DFT results

Formula, Symmetry, Theory, Result
EuB2H6, "C2/m, No. 12", r²SCAN, mean electron effective mass 0.61 electron masses
Rb4Ce3ScS8, "R-3m, No. 166", r2SCAN+rVV10, largest spin moment within a sphere 0.99 μB
CaFe12B6, "R-3m, No. 166", r²SCAN, resistivity times mean free path along worst axis 16.8 ×10⁻¹⁶ Ω m²; spin polarisation of current 62 %
LiCoAs, "P4/nmm, No. 129", r²SCAN, states at the Fermi level per eV per atom of its element (Co 3d) 0.92; states at the Fermi level per eV per atom of its element (As 4s) 0.023; states at the Fermi level per eV per atom of its element (As 4p) 0.48